First-principles data

crystal  space group  system  theory  IP [eV]
trigonal GaIn2SbAs2  P3m1  (11-20) surface plane, 4.3 Å film  PW91  4.99